Na2InAcF8 [P2/m]
functional: r²SCAN
calculated least direct gap: 5.44 eV
calculated band gap with spin-orbit coupling: 5.39 eV